First-principles data

rhombohedral InAl$_{3}$O$_{6}$ (space group R3, rhombohedral) by HSE06@PBE => computed band gap 5.42 eV
monoclinic W$_{2}$NbMoGe$_{2}$Si$_{6}$ (space group Pm, monoclinic), biaxially strained by -2% in the (001) plane by PBE => computed band gap 0.00 eV